* a-In–Ga–Zn–O with cation ratio In:Ga:Zn = 1:3:2, O atom (bonded to 2 Ga and 2 Zn at 1.83 to 2.24 Å), defect-free, quenched sample 8: HSE06 on r2SCAN geometries (remark: such values missed their lab check; a learned potential made the glass) nuclear quadrupole coupling constant C_Q of ¹⁷O 2.80 MHz
* aqueous cleavage of the Si-C bond of Si(OH)2F-CH2SiH3 (a cluster model of SiC or SiCO) by OH⁻ with N(CH3)4⁺, 3 further explicit waters, etchant at 1 mol/L, its parts already together, associative path: ωB97M-V/C-PCM//B3LYP-D4 (remark: this method missed its lab check) free energy of the pre-reaction complex with respect to the isolated reactants at 25 °C -32.3 kJ/mol, free energy of the Si–O bond-forming transition state TS1 relative to the isolated reactants at 25 °C 21.8 kJ/mol, Gibbs free energy of the intermediate (adduct) relative to the separated reactants at 25 °C -17.3 kJ/mol, relative free energy of TS2 at 25 °C (Si-C cleavage and H transfer, separated reactants taken as zero) 78.1 kJ/mol, free energy of the product complex with respect to the isolated reactants at 25 °C -106.2 kJ/mol